DFT results

According to r²SCAN+D3(BJ), a sheet of Ge2CO2 (I-4m2) (2 layers) has a CBM effective mass of 0.32 m_e. According to WC, a (010) slab of Cd<sub>3</sub>ZnSSe<sub>3</sub> (Cm) (4.2 Å thick film) has an ionization potential (IP) of 6.08 eV. According to PBE, a (11-20) slab of GeSi<sub>3</sub> (P3m1) (H-capped slab of thickness 7.8 Å) has a CBM depth below vacuum of 3.16 eV. According to LDA, a (11-20) slab of In<sub>2</sub>NP (P3m1) (3.8 Å thick film) has a CBM depth below vacuum of 4.05 eV.